DFT results

| Formula | Space group | Case | Functional | Remark | Result |
|---|---|---|---|---|---|
| WF6 adsorbed on bare C(100)-(2×1), symmetric-dimer reconstruction | - | coverage 0.99 per nm², intact | r2SCAN+rVV10 | a lower magnetic state wasn't used; at best metastable, as a reacted form is lower in r2SCAN+rVV10 | shortest nonbonded distance from W of the adsorbed species to C of the substrate surface 3.94 Å; largest change in W-F bond length on adsorption 0.009 Å |
| (111) face of silicon with every top atom singly terminated by hydrogen and a subsequent HCl loading of 3.5 nm⁻² | - | recoil ejection of H from the surface, kick along the outward normal to the H atom, which has 1 H-Si bond to the surface and lies 0.20 Å below the highest atom, 1.15 nm² cell at 0 K | r2SCAN | Bader's method divides the host's own bonds unreliably | average Bader charge on the bonded Si neighbours prior to recoil 1.97 e |
| V_O in amorphous In-Ga-Zn-O (In:Ga:Zn = 1:3:6 at. ratio) | - | 154-atom sample no. 6 | HSE06 + transition-state theory with r2SCAN prefactors | a learned potential made the glass; not checked against measurements; corrected for the glass's own relaxation | log10 D (cm²/s) at 100 °C, q = +2 -21.4 |
| amorphous Ga-Zn-O with Ga:Zn = 5:1 | - | O atom (bonded to 2 Ga and 1 Zn; 2.31 Å from the defect) at an O vacancy holding two H (charge 0; as two H on metals; the missing O was bonded to 3 Ga; nearest metals Ga at 1.7 Å, Ga at 1.9 Å, Ga at 2.0 Å, Ga at 3.2 Å and Zn at 3.2 Å) | r2SCAN | not checked against measurements; a learned potential made the glass; includes a lasting rearrangement of the glass; with the core hole its sign may differ | O 1s XPS binding energy shift (initial-state approximation) referenced to the mean of all O sites in the defect-free film 0.18 eV; initial-state contribution to the O 1s binding energy shift, referenced to the same atom with no defect present -0.27 eV |
| product complex of the gas-phase ligand exchange Ti(CH3CH(CH3)O)4 + Al(CH3)3 → Ti(CH3CH(CH3)O)3(CH3) + Al(CH3CH(CH3)O)(CH3)2 | - | singlet | PBE0-D3(BJ)//ωB97X-D3(BJ) | not checked against measurements | 298 K enthalpy referenced to the isolated reactants -161.5 kJ/mol |
| solid Pb(C4H10NS)2 (SMILES of C4H10NS: CN(C)CC[S-]) | - | molecular crystal, space group P212121, 4 formula units per primitive cell, an ordered model of a disordered crystal | r2SCAN+rVV10//rev-vdW-DF2 | the same calculation in rev-vdW-DF2 missed its lab check on differences between like compounds | magnitude of the static lattice energy (vibrations neglected) 133.3 kJ/mol; molar sublimation enthalpy Δ_subH_m(298 K) 129.7 kJ/mol |
| amorphous InGaZnO4 (cooled at 3 K/ps) | - | O atom (bonded to 1 Ga and 3 Zn; 3.31 Å from the defect) at an O vacancy with one H 2.4 Å away (charge -1; as H on metal; the missing O was bonded to 2 Ga and 1 Zn; the metals nearest to the vacant site are Zn at 1.4 Å, Ga at 1.4 Å, Ga at 2.0 Å, Zn at 3.4 Å and Zn at 3.7 Å) | HSE06 on r2SCAN geometries | such values missed their lab check; a learned potential made the glass; it may ionize in a larger cell; metals trap two of the electrons, and in HSE06 such forms are almost never as stable as charge +1 | C_Q(¹⁷O) -2.86 MHz |
| interstitial oxygen just below the silicon-terminated (011) surface of PtSi | - | axes b < a < c, 1.3 O atoms/nm², most stable site 2.37 to 4.73 Å deep | rev-vdW-DF2 | this method missed its lab check on pure metals; reference state: metastable, as a structure with a displaced host atom lies lower | relative energy (on-surface oxygen taken as zero) 2.01 eV |
| Br-substituted a-HfO2 that started with 6.7 OH per nm², with 0.8 Br per nm² replacing OH | - | recoil ejection of HfBr from the surface, kick along the outward normal to the group HfBr as a whole, which has 6 Hf-O bonds to the surface and whose Hf lies 2.37 Å below the highest atom, 1.19 nm² cell at 0 K, one trajectory after a recoil of 15.79 eV, the departing fragment being the kicked atoms with any ligands that hung on them, less any that have broken away | r2SCAN molecular dynamics | may be off, as the trajectory didn't conserve energy well; a learned potential made the glass | kinetic energy of the leaving fragment in the normal direction, t = 16.3 fs 13.67 eV; kinetic energy of the leaving fragment in the normal direction, t = 32.8 fs 10.82 eV; kinetic energy of the leaving fragment in the normal direction, t = 50.8 fs 8.72 eV; kinetic energy of the leaving fragment in the normal direction, t = 70.3 fs 8.65 eV; kinetic energy of the leaving fragment in the normal direction, t = 91.3 fs 6.13 eV; kinetic energy of the leaving fragment in the normal direction, t = 118.3 fs 3.57 eV |
| amorphous In-Zn-O with In:Zn = 2:1 | - | O atom (bonded to 2 In and 1 Zn; 2.69 Å from the defect) at an O vacancy holding two H (charge 0; as two H on metals; the missing O was bonded to 1 In and 2 Zn; nearest metals Zn at 2.0 Å, In at 2.1 Å, Zn at 2.3 Å, In at 3.4 Å and In at 3.4 Å) | HSE06 on r2SCAN geometries | such values missed their lab check; a learned potential made the glass | C_Q(¹⁷O) 5.45 MHz |
| clean (110) surface of Ta | - | reaction MoCl4* → MoCl3* + Cl* (further dissociation; following MoCl5 → MoCl4* + Cl*; the grafted Mo is bonded to four Ta of the surface), 1.23 nm² cell | transition-state theory on RPBE//r2SCAN+rVV10 | not checked against measurements; a lower path may exist; the starting surface has a lower form | base-10 logarithm of the barrier-crossing rate constant in s⁻¹ at 100 °C 11.6; base-10 logarithm of the barrier-crossing rate constant in s⁻¹ at 200 °C 11.9; base-10 logarithm of the barrier-crossing rate constant in s⁻¹ at 300 °C 12.1; base-10 logarithm of the barrier-crossing rate constant in s⁻¹ at 400 °C 12.2 |
| alpha-Al2O3 | R-3c, no. 167 | (Vac_O–La_Al) defect complex, charge -1, spin 1/2, about C1 symmetry | HSE06 | - | net spin magnetization summed over all Al sites 0.41 electrons; net spin magnetization summed over all La sites 0.34 electrons; net spin magnetization summed over all O sites 0.25 electrons |